compound  symmetry  system  theory  remark  Ir defect formation energy (reference: elemental bulk Ir) [eV]
Ti₂AlC  P6₃/mmc, no. 194  Ir interstitial (Irᵢ)  r2SCAN  not checked against measurements  -0.44
Ag  Fm3̄m, no. 225  substitutional Ir (Ir_Ag)  r2SCAN  not checked against measurements  1.31